Crystal, Space group, System, Method, Remark, Ionization potential (IP) [eV], experiment
titanium oxide (TiO2), "Pbca, no. 61", (411)-oriented surface, r²SCAN, -, 7.52, TiO2 (phase not stated): ionisation energy = 7.3 eV
LaDyO2Cl2, Pmma, (001) surface, r²SCAN+rVV10, 4f levels left out, 7.59, -
scandium gallium oxide (ScGaO3), "Pnma, no. 62", (112)-oriented surface, r²SCAN, -, 6.84, -
zinc gallium nitride (Zn3Ga2N4), "P6_3/mmc, no. 194", (0001)-oriented surface, r²SCAN, -, 4.47, -